First-principles data

[GGA-PBEsol] α-cristobalite SiO2(101) with 4.9 single silanols per nm², band of the skeletal bend at Mo bonded to five C and O (mixed with the skeletal bend at C bonded to Mo and O; one mode per cell) at the reacting site after the step Mo(CO)6 → Mo(CO)5* + CO, 1.6 nm² cell (remark: not checked against measurements; the product may have lower forms): IR intensity per cell from the dynamic dipole normal to the surface = 24 km/mol
[r2SCAN ΔSCF on r2SCAN+rVV10 geometries] clean (100)-oriented TiN surface, C atom (bonded to 3 H and Ga; one of 2 alike) of intact adsorbed GaMe3, areal coverage of 0.86 per square nanometer (remark: not checked against measurements): initial-state part of the C 1s shift (relative to C bonded to 3 H and Ga in gaseous GaMe3, after adding the adsorbate-free surface's work function) = -0.17 eV